Computed values

We ran HSE03 on rhombohedral Hf2CSe (space group #160) and found that its calculated E_g is 0.00 eV.
When orthorhombic GaAlTiCd (space group #47) (superlattice period 1 + 1) is calculated with MACE-MPA-0 (machine-learned potential), the heat of formation is -0.22 eV atom⁻¹.
We ran SOGGA on CuNi (space group P-3m1) (4 + 4 superlattice) and found that its volume is 10.7 A^3/atom.
We ran DFT-LDA on a two-dimensional crystal of Sc2Se3 (2L, θ = 0°, Se aligned over a deeper Se atom) and found that its ionization potential (IP) is 6.45 eV.